First-principles data

AuGaO2 (gold gallium oxide) in P63/mmc by r²SCAN => density 10.31 g/cm³, energy above competing phases 3 meV/atom, cohesive energy 4.32 eV/atom
Sn2Cs4Br3Cl9 in Cmm2 by G0W0 from r2SCAN (with r2SCAN's spin-orbit coupling added) => calculated least direct gap by G0W0 with spin-orbit coupling 4.79 eV, calculated excess of the least direct gap over the band gap by G0W0 with spin-orbit coupling 0.00 eV